formula  symmetry  case  method  remark  result
monoclinic ZrO2  P21/c  Bi on Zr's site, charge 0, spin 1/2, about C1 symmetry, nucleus: O with 2 Zr at 2.05 to 2.14 Å and 1 Bi at 2.13 Å, 2.13 Å from the atom with the most spin  PBEsol on HSE06 geometries  this charge is never the stable one  isotropic ¹⁷O hyperfine coupling a -34.9 MHz; axial ¹⁷O hyperfine coupling b (A∥ = a + 2b) -15.6 MHz; quadrupole coupling eQVzz/h of ¹⁷O -3.80 MHz; net spin on the atom (in its Voronoi cell) 0.099 electrons
baddeleyite-type hafnium oxide  -  Si_Hf–Y_Hf complex, charge 0, spin 1/2, about C1 symmetry, nucleus: O with 1 Si at 1.74 Å, 1 Hf at 2.24 Å and 1 Y at 2.77 Å, 2.13 Å from the atom with the most spin  r2SCAN on HSE06 geometries  a lower, rearranged state exists; in a test radical the isotropic part was over 25% off the all-electron value  isotropic ¹⁷O hyperfine coupling a -87.5 MHz; axial ¹⁷O hyperfine coupling b (A∥ = a + 2b) -72.7 MHz
corundum (alumina)  -  point defect Pt_Al, charge -2, spin 1/2, about C1 symmetry, nucleus: O with 3 Al at 1.78 to 1.88 Å, 2.54 Å from the atom with the most spin  PBEsol on HSE06 geometries  this charge is never the stable one  isotropic ¹⁷O hyperfine coupling a -32.0 MHz; axial ¹⁷O hyperfine coupling b (A∥ = a + 2b) -9.17 MHz; quadrupole coupling eQVzz/h of ¹⁷O 2.17 MHz; net spin on the atom (in its Voronoi cell) 0.061 electrons